Calculated properties

Within rVV10, CoRu2Sb [Fm-3m] (+3% biaxial strain in the (111) plane, other dimensions held) is found to have a net magnetic moment of 0.67 μB per atom. Mn$_2$BeMgTe$_4$ [Cm] (+4.5% uniaxial strain along [010]) was studied in DFT (r2SCAN), where its net magnetic moment equals 0.00 μB per atom. Within DFT-PBEsol, MnHgNa$_2$Cl$_6$ [R3] (spins alternating (10-10) planes) is found to have a net magnetic moment of 0.00 μB per atom. Within DFT (r2SCAN), PbNiRb$_2$O$_4$ [P2/m] is found to have a net magnetic moment of 0.25 μB per atom. IrPt$_9$Mg$_2$ [P4/mmm] was studied in r2SCAN+rVV10 (remark: doubtful), where its net magnetic moment equals 0.16 μB per atom. Pd$_6$Pt$_2$Fe [C2/m] (+1.5% shear strain between [001] and [010]) was studied in DFT (r2SCAN), where its net magnetic moment equals 0.64 μB per atom. Within hybrid DFT (HSE06), BiGd$_4$SbO$_4$ [P4/mmm] is found to have a net magnetic moment of 2.80 μB per atom. Within hybrid DFT (HSE06), CoAuNa$_2$O$_4$ [Pm] (+2% biaxial strain in the (100) plane) is found to have a net magnetic moment of 0.00 μB per atom. Within HISS, Co$_4$Fe$_3$Si$_2$ [P$\bar{3}$m1] is found to have a net magnetic moment of 1.59 μB per atom. MnCu$_2$GeS$_4$ [I$\bar{4}$2m] was studied in SCAN, where its net magnetic moment equals 0.62 μB per atom. Y2MnRu2 [Immm] was studied in DFT-PBEsol, where its net magnetic moment equals 0.59 μB per atom. Within HISS, Cu$_5$Ni$_4$ [I4/mmm] is found to have a net magnetic moment of 0.42 μB per atom.